Simulation summary

Within hybrid DFT (HSE06), MnIrNiAl (Pmmm) (remark: doubtful: it relaxed to a cell whose proportions differ from the given one's by over 8%) is found to have a volume per atom of 13.3 Å³/atom.